r2SCAN+rVV10 run on bare Ir(111), surface Ir atom (bonded to 9 Ir, and to W of the adsorbate; 0.3 Å above the adsorbate-free surface's top heavy atom) beside the adsorbed product of the step WF5* → WF4* + F* (earlier: WF6 dissociates at its bond to F), coverage 0.98 per nm² (remark: the product may have lower forms) finished: shortest Ir–Ir bond length = 2.72 Å, upper end of the Ir–Ir bond-length range = 2.90 Å, r(Ir_surf–W_ads) = 2.32 Å